Simulation summary

compound	symmetry	system	theory	remark	energy of defect formation with the Fermi level at the gap centre [eV]
y-yttrium disilicate	-	vanadium-on-Y substitution, in the growth that favours it most	r²SCAN with HSE06 band edges	further charges may be stable	1.26
fresnoite (TiBa$_2$Si$_2$O$_8$)	-	Al-on-Ti substitution, in the growth that favours it most	r²SCAN with HSE06 band edges	-	1.27
AgAsTeO$_6$	P-31c, #163	Te antisite on the As site, in equilibrium with the phases into which the crystal would decompose	r²SCAN with HSE06 band edges	further charges may be stable	0.52
hexagonal gallium nitride	-	As-on-N substitution, in the growth that favours it most	r²SCAN with HSE06 band edges	-	3.08
Ti$_2$Tb$_2$O$_5$S$_2$	I4/mmm, #139	Al-on-Ti substitution, in the growth that favours it most	r²SCAN with HSE06 band edges	-	0.51
Zn2GaO2N	Cmc21	S on N's site, in equilibrium with the phases into which the crystal would decompose	r²SCAN with HSE06 band edges	further charges may be stable	0.27
theta-alumina	-	vanadium-on-Al substitution, site 4i at 0.34 0 0.18, in the growth that favours it most	r²SCAN with HSE06 band edges	further charges may be stable	0.33
Sn$_2$Al$_2$Ca$_2$O$_9$	Pbcn, #60	Sb-on-Sn substitution, in the growth that favours it most	r²SCAN with HSE06 band edges	-	-0.58
cubic barium zirconate	Pm-3m, #221	Cl-on-O substitution, in the growth that favours it most	r²SCAN with HSE06 band edges	further charges may be stable	0.78
strontium nitride fluoride	Fd-3m, #227	F self-interstitial, in the growth that favours it most	r²SCAN with HSE06 band edges	further charges may be stable	0.36
Sc$_2$Ni$_2$O$_7$	Fd-3m, #227	Hf-on-Sc substitution, in equilibrium with the phases into which the crystal would decompose	r²SCAN with HSE06 band edges	further charges may be stable	-0.29
Ba2LaSbO6	R-3	La on Ba's site, in the growth that favours it most	r²SCAN with HSE06 band edges	further charges may be stable	0.69
Ga$_2$BaGe$_2$O$_8$	P2$_1$/c, #14	Mg-on-Ga substitution, site 4e at 0.43 0.08 0.73, in the growth that favours it most	r²SCAN with HSE06 band edges	further charges may be stable	1.34
ilmenite-type MgSnO3	R-3	Sb on Sn's site, in the growth that favours it most	r²SCAN with HSE06 band edges	further charges may be stable	-0.80
MgP2O6	C2/c	Cu on Mg's site, site 4c at 0.25 0.25 0, in the growth that favours it most	r²SCAN with HSE06 band edges	-	0.14
melilite-type ZnBa$_2$Ge$_2$O$_7$	-	La-on-Ba substitution, in the growth that favours it most	r²SCAN with HSE06 band edges	-	-0.56
AgVO$_3$·H$_2$O	Pnma, #62	Mo-on-vanadium substitution, in the growth that favours it most	r²SCAN+rVV10 with HSE06 band edges	-	0.52
ZrHf$_7$O$_{16}$	P-1, #2	Fe-on-Hf substitution, site 2i at 0.33 0.59 0.47, in the growth that favours it most	r²SCAN with HSE06 band edges	further charges may be stable	0.46
barium magnesium niobate	P-3m1, #164	La-on-Ba substitution, site 1a at 0 0 0, in the growth that favours it most	r²SCAN with HSE06 band edges	further charges may be stable	-1.40
tetragonal BaTiO3	P4mm	Eu on Ba's site, in the growth that favours it most	r²SCAN with HSE06 band edges	By its imaginary polar vibration the perfect crystal would distort at 0 K, and these numbers are for the undistorted form	-0.28
La6MoO12	R-3	Zr on La's site, in the growth that favours it most	r²SCAN with HSE06 band edges	further charges may be stable	0.00
Ti$_4$Ag$_2$O$_9$	C2/m, #12	Al-on-Ti substitution, site 4i at 0.3 0 0.61, in equilibrium with the phases into which the crystal would decompose	r²SCAN with HSE06 band edges	further charges may be stable	-0.33
TiSe$_2$O$_6$	P2$_1$/c, #14	Nb-on-Ti substitution, in the growth that favours it most	r²SCAN with HSE06 band edges	further charges may be stable	-0.41
InLi$_4$AsO$_6$	C2, #5	In antisite on the As site, in the growth that favours it most	r²SCAN with HSE06 band edges	-	-0.35